First-principles data

Task: estimate the r2SCAN meta-GGA result for a Ga atom (with a share of the trapped electrons; neighbours O at 1.85, 1.90 and 1.94 Å; nearest metal In at 2.61 Å; 1.68 Å from the defect) at an O vacancy (charge 0; the missing O was bonded to 1 In and 2 Ga; nearest metals In at 1.6 Å, Ga at 1.7 Å, Ga at 2.2 Å, Zn at 3.4 Å and Zn at 3.5 Å) in non-crystalline In–Ga–Zn oxide with [In]:[Ga]:[Zn] = 2:1:1 (remark: a learned potential made the glass).
Answer: gain of s electrons in the atom's sphere (relative to the same atom without the defect) 0.10